Simulation summary

Calculations on Pt_Zr in m-ZrO2 (total spin moment of 0 μB in the -2 charge state and 1 μB in the -3 charge state) with HISS (remark: one charge is never the lowest (negative U); the host also self-traps holes; such values missed their lab check) yield a vertical luminescence energy for valence-band hole capture, initial defect charge -3 of 4.03 eV.
With r²SCAN+rVV10, we obtain for a C atom (in C5H12AlO; bonded to H, O and 2 C) of reacted AlMe2(OiPr) (split into C5H12AlO (on Ta) and H (on Ta)) on adsorbate-free Ta(110) (adsorption density 0.81 nm⁻²) (remark: other products may be lower) an internuclear distance of the carbon-hydrogen bond of 1.09 Å, an internuclear distance of the carbon-oxygen bond of 1.48 Å, a minimum bond distance r_min(C–C) of 1.50 Å, a length of the longest carbon–carbon bond of 1.51 Å and a height h above the top non-H atom of the adsorbate-free slab of 3.1 Å.
Calculations on a Ga atom (bonded to 4 O; 3.03 Å from the defect) at an O vacancy (charge +2; the missing O was bonded to 3 Ga; nearest metals Ga at 1.9 Å, Ga at 2.6 Å, Ga at 2.8 Å, Ga at 3.0 Å and Ga at 3.0 Å) in amorphous Ga-Zn mixed oxide with a molar Ga-to-Zn ratio of 5:1 with LAK on r²SCAN geometries (remark: such values missed their lab check; a learned potential made the glass; includes a lasting rearrangement of the glass) yield a ⁷¹Ga quadrupolar coupling constant C_Q of 22.2 MHz.
Calculations on an O atom (bonded to 3 Ga; 3.56 Å from the defect) at interstitial H (charge +1; as a hydroxyl; nearest metals Ga at 2.5 Å, Ga at 2.5 Å, Ga at 2.6 Å, Ga at 2.8 Å and Ga at 2.8 Å) in amorphous Ga2O3 with r2SCAN meta-GGA (remark: such values missed their lab check; a learned potential made the glass) yield a C_Q(¹⁷O) of 5.38 MHz and an asymmetry parameter η of the electric field gradient tensor of 0.56.
With r²SCAN+rVV10, we obtain for a C atom (in C2H7OSn; bonded to 3 H and Sn; one of 2 alike) of the adsorbed product of the step O-SnMe3* + H2O → O-SnMe2(OH)* + CH4 (earlier: SnMe4 binds at O-H and loses Me as CH4) on a-InGaZnO4 (6.9 OH/nm²) (adsorption density 0.86 nm⁻²) (remark: one small patch, and a learned potential made the glass; the surface is metastable, as it has a lower form; the product may have lower forms) an internuclear distance of the carbon-hydrogen bond of 1.09 Å, an internuclear distance of the carbon-tin bond of 2.12 Å and a height h above the top non-H atom of the adsorbate-free slab of 0.6 Å.
With r²SCAN+rVV10, we obtain for the reaction Hf(NMe2)* + F* + Ga(NMe2)3(g) → Hf(NMe2)2* + GaF(NMe2)2(g) at a top Hf atom (originally bonded to 6 F; already out on the surface, 6.3 Å from its lattice site) on fluorine-terminated m-HfO2(-111) with a F surface density of 18.3 nm⁻² (with surface reconstruction, 1.31 nm² surface cell) (remark: not checked against measurements; includes a rearrangement of the surface; the surface has many rebuilt forms, and lower ones may exist; the surface is metastable, as it has a lower form) an energy of reaction for ligand uptake of 0.27 eV.
With LAK ΔSCF on r²SCAN geometries, we obtain for a Zn atom (neighbours O at 1.92, 2.04 and 2.07 Å; H at 1.65 Å; nearest metal Zn at 3.22 Å; 1.65 Å from the defect) at an O vacancy holding one H (charge -1; as H on metal; the missing O was bonded to 3 In and 1 Zn; nearest metals In at 2.1 Å, In at 2.1 Å, Zn at 2.2 Å, In at 2.6 Å and Zn at 3.7 Å) in amorphous indium gallium zinc oxide with an atomic ratio of In:Ga:Zn = 10:1:1 (remark: not checked against measurements; a learned potential made the glass; it may ionize in a larger cell; metals trap two of the electrons, and in HSE06 such forms are almost never as stable as charge +1; without the cell's charged background, about 0.2 eV higher per unit of positive charge) a Zn 2p core-level shift (CLS) from the mean Zn binding energy in the pristine film of 0.08 eV.
Calculations on an F atom (bonded to C; F-C 1.33 Å; one of 3 alike) of intact adsorbed hexafluorobutadiene on clean (0001)-oriented α-Al2O3 surface (adsorption density 0.73 nm⁻²) with PBEsol ΔSCF on r²SCAN+rVV10 geometries (remark: not checked against measurements) yield a F 1s core-level shift vs. the mean of the 3 F atoms bonded to C in gas-phase C4F6 of -2.13 eV.
With r²SCAN with a full core hole, we obtain for an O atom (of a hydroxyl; neighbours In at 2.18 Å (which has 5 O), In at 2.26 Å (6 O), In at 2.26 Å (6 O); H at 1.032 Å; 1.03 Å from the defect) at interstitial H (charge +1; as a hydroxyl; nearest metals In at 2.4 Å, Zn at 2.5 Å, In at 2.6 Å, In at 2.7 Å and In at 3.0 Å) in amorphous indium gallium zinc oxide with an atomic ratio of In:Ga:Zn = 5:1:6 (remark: such values missed their lab check; a learned potential made the glass) a defect-induced shift of the same atom's O K-edge onset of 1.26 eV and an O K-edge NEXAFS centroid shift referenced to the same atom without the defect of 1.15 eV.
Calculations on Zn_Ge in rutile GeO2 (charge 0, spin 1, about Cs symmetry, nucleus: Zn with 6 O at 1.94 to 2.09 Å, part of the defect, 2.09 Å from the atom with the most spin) with DD-PBE0 on HSE06 geometries (remark: the isotropic part lacks core polarization) yield an isotropic part of the zinc-67 hyperfine coupling of -32.5 MHz and an axial hyperfine parameter b(⁶⁷Zn) (where A∥ = a + 2b) of 10.8 MHz.
Calculations on Si–Ge bond cleavage in SiH(OH)2-GeH3 (SiGe cluster model) by OH⁻ and N(CH3)4⁺ in aqueous solution (extra explicit H2O: 3, etchant: 1 mol/L, preassociated, mechanism: associative) with r²SCAN-D4/SMD//B3LYP-D4 (remark: this method missed its lab check; in ωB97M-V/SMD it lies below a neighboring minimum, so is no barrier from that side) yield a Gibbs energy of the Si–Ge cleavage transition state (TS2) at 25 °C measured from the reactants at infinite separation of -5.2 kJ mol⁻¹.
Calculations on an O atom (of a hydroxyl; neighbours In at 2.26 Å (which has 6 O), In at 2.32 Å (6 O); H at 0.973 Å; 0.97 Å from the defect) at interstitial H (charge +1; as a hydroxyl; nearest metals In at 2.5 Å, Ga at 2.6 Å, In at 2.6 Å, Ga at 2.8 Å and In at 2.8 Å) in amorphous In-Ga mixed oxide with a molar In-to-Ga ratio of 2:1 (spectrum broadened by 1 eV, photon energies calibrated using the experimental ZnO peak) with LAK with a full core hole on r²SCAN geometries (remark: not checked against measurements; a learned potential made the glass) yield a maximum cross-section σ_max of the 1st of 2 O K-edge absorption peaks of 1.29 Mb and a σ_peak (O K-edge, 2nd of 2 peaks) of 0.88 Mb.
Calculations on gaseous Pt(C11H21N2)(allyl) (C11H21N2 has SMILES CC(=CC(C)=NC(C)C)[N-]C(C)C) (from the solid, SG P21/c, 4 formula units in the primitive cell, packing transferred from the Pd analogue (hypothetical)) with rev-vdW-DF2 yield a molecular dipole moment of 0.95 D, a mean bond length ⟨d(Pt–N)⟩ of 2.084 Å and a mean bond length ⟨d(Pt–C)⟩ of 2.143 Å.
Calculations on the reactant complex of the gas-phase protolysis Rh(CH3O)2F4 + CH3OH → Rh(CH3O)3F3 + HF (quartet) with PW6B95-D3(BJ)//ωB97X-D3(BJ) (remark: not checked against measurements) yield a relative enthalpy ΔH at 298 K (isolated reactants taken as zero) of -53.3 kJ mol⁻¹.
Calculations on a neutral Bi atom on Ge's site in 2×1-reconstructed clean Ge(001) (1.28 nm² supercell) with RPBE//r²SCAN+rVV10 (remark: r2SCAN+rVV10 missed its lab check; includes a rearrangement of the surface) yield an energy of the atom in the outermost layer relative to the ninth layer of -1.80 eV.
Calculations on an N atom (bonded to 3 Si at 1.71 to 1.83 Å; 3.1 Å from the defect's centre; 0.4 Å into the Si from the interface) at an N vacancy with added 2 F (charge +1; 0.2 Å into the Si from the interface) in a stack of Si3N4 film on the Si(001) substrate with PBEsol ΔSCF on HSE06 geometries (remark: atoms' shifts narrowly missed their lab check; one small model of the interface; includes this model's interface dipole) yield a N 1s binding energy shift relative to the average inside the defect-free amorphous Si3N4 of 0.12 eV, a N 1s initial-state shift with respect to the average binding energy in the interior of the amorphous Si3N4 without the defect of 0.89 eV and a core-hole screening part of the nitrogen 1s XPS peak shift from the mean position inside the defect-free amorphous Si3N4 layer of -0.77 eV.
With HSE06-D3(BJ) on r²SCAN+rVV10 geometries, we obtain for one S atom on suspended monolayer hexagonal BN with a hexavacancy of one ring (remark: barely checked against measurements) an adsorption energy at the most favorable site (isolated-atom reference, positive if exothermic) of 5.99 eV and a relative stability vs an adatom on the pristine sheet at the deepest site (negative = more stable) of -5.21 eV.
With optB88-vdW//rev-vdW-DF2, we obtain for the surface reaction CH2CHCH2O(ads) + O(ads) → CH2CHCHO(ads) + OH(ads) on Ni(111) (remark: not checked against measurements) a Δ_rE for separately adsorbed species of -0.22 eV.
Calculations on antipolar orthorhombic (Pbca) ZrO2 with Zn on 3.12% of the cation sites and compensating vacancies on 1.56% of the O sites (clamped to the polar phase's (111) plane at +2% biaxial strain, in its own lowest orientation, one quasi-random Zr31ZnO63 cell) with r²SCAN+rVV10 yield a volume per cation of 34.59 Å^3 and an in-plane film stress, averaged over the two in-plane directions (tensile > 0) of 8.1 GPa.
With r2SCAN meta-GGA, we obtain for the recoil ejection of O from the surface of initially bare cubic TaN(100), then modified (added O: 7.8 per nm²) (O recoil perpendicular to and away from the surface, outermost site, 2 O–Ta surface bonds, cell area 0.77 nm², 0 K) a mean length of its O-Ta bonds to the surface before the kick of 1.94 Å, a q(O) of the kicked atom (Bader partitioning, before recoil) of -1.18 e and a mean Bader charge on the bonded Ta neighbors before the kick of 2.58 e.
With optB88-vdW//rev-vdW-DF2, we obtain for the elementary step N2H4* ⟶ NH2NH* + H* on a Ru(0001) surface precovered with trimethylenemethane, C(CH2)3, at 2.0 nm⁻² (1.02 nm² cell, tmm: trimethylenemethane) (remark: not checked against measurements) a Δ_rE for separately adsorbed species of -0.84 eV.
Calculations on the V_O–Ti_Mg complex in MgO (charge +1, spin 1/2, about C2v symmetry, nucleus: O with 1 Ti at 2.10 Å and 5 Mg at 2.11 to 2.13 Å, 2.1 Å from the atom with the most spin, mean of 2 alike) with PBEsol on HSE06 geometries yield an isotropic part of the ¹⁷O hyperfine tensor of -0.12 MHz, an electron–nuclear dipolar coupling constant T for ¹⁷O (A∥ = A_iso + 2T) of -6.15 MHz, an eQV_zz/h at the ¹⁷O nucleus of 0.87 MHz and a Voronoi spin population of the atom of 0.043 electrons.
With HSE06 hybrid DFT, we obtain for the V_Al–Sc_Al complex in AlN (most stable geometry for each charge state) (remark: not checked against measurements) a defect relaxation volume in charge state -2 at E_F = E_VBM of 11.3 Å^3, an Ω_rel for q = -2 with E_F at the conduction-band minimum of -2.7 Å^3, a strain derivative of the defect formation energy, dE_f/dε, for biaxial tension in the (001) plane, q = -2, E_F at the VBM of -580 meV/%, a strain derivative of the defect formation energy for uniaxial stress along [100] (tensile strain positive), charge state -2, E_F at the VBM, minimum over defect orientations of -215 meV/% and a max. dE_f/dε over orientations (uniaxial stress ∥ [100], tensile ε > 0, q = -2, E_F = E_VBM) of -195 meV/%.
With RPBE//r²SCAN+rVV10, we obtain for a neutral Si atom on In's site in InAs(111)B-2×2 free of foreign adsorbates (1.92 nm² supercell) (remark: r2SCAN+rVV10 missed its lab check) an E(layer 2) − E(layer 6) of -0.35 eV and a segregation energy from layer 6 to layer 4, negative if favorable of 0.08 eV.